Calculated properties

When BaZr2Ru3 (space group P4/mmm) is calculated with DFT-PBEsol, the magnetic moment per atom is 0.00 μ_B/atom.